| Compound | Space group | Case | Functional | Remark | Result |
|---|---|---|---|---|---|
| GaInO4Zn | R3m, rhombohedral | substitutional Pb impurity at the Ga site, 1 out of 4 | DFT-LDA | doubtful: it includes the strain energy of another functional's geometry | substitution energy 3.99 eV |
| BiIn2 | P63/mmc, hexagonal | neutral Bi vacancy, In-rich case, periodic cell with 36 atoms | PET-MAD-S 1.6 (machine-learned potential) | - | defect formation enthalpy ΔH_f 0.71 eV |